## In substituting for Al at the (211) twin boundary in θ-CuAl2, one solute atom per 0.74 nm²
DFT-PBEsol results
remark: not checked against measurements
segregation energy at the most stable site, relative to a substitutional site in bulk CuAl2 (negative = favorable segregation): -0.18 eV